compound; system; method; remark; isotropic hyperfine interaction constant of the ¹⁷O nucleus [MHz]; smallest-magnitude principal component of the oxygen-17 hyperfine interaction [MHz]; principal value of A(¹⁷O) with the second-largest magnitude [MHz]; principal value of A(¹⁷O) with the largest magnitude [MHz]
gallium zinc oxide (amorphous, 2 Ga per 1 Zn); "O atom (neighbours Ga at 1.84 Å (which has 4 O), Ga at 1.85 Å (4 O), Ga at 2.14 Å (3 O); 3.83 Å from the defect) at an O vacancy holding one H (charge 0; as H on metal; the missing O was bonded to 2 Ga and 1 Zn; nearest metals Ga at 1.8 Å, Zn at 2.0 Å, Ga at 2.4 Å, Ga at 2.6 Å and Zn at 3.2 Å)"; LAK on r²SCAN geometries; "not checked against measurements; a learned potential made the glass; it may ionize in a larger cell; this form is never the stable one in HSE06"; -101; -93.0; -93.0; -116
gallium zinc oxide (amorphous, 5 Ga per 1 Zn); "O atom (neighbours Ga at 1.88 Å (which has 5 O), Ga at 1.89 Å (3 O), Zn at 2.01 Å (4 O); 2.89 Å from the defect) at an O vacancy (charge +1; the missing O was bonded to 3 Ga; nearest metals Ga at 1.9 Å, Ga at 2.1 Å, Ga at 2.9 Å, Ga at 3.0 Å and Zn at 3.5 Å)"; LAK on r²SCAN geometries; "not checked against measurements; a learned potential made the glass; this form is never the stable one in HSE06"; -49.8; -38.5; -38.7; -72.2